Computed values

At the DFT (r2SCAN) level, Cl at the Σ5 (210)[001] symmetric tilt grain boundary in fcc Rh (most stable interstitial site, one solute atom per 0.81 nm²) (remark: this method missed its lab check) shows a segregation energy relative to a substitutional site in bulk Rh (negative = favorable segregation) of -0.99 eV.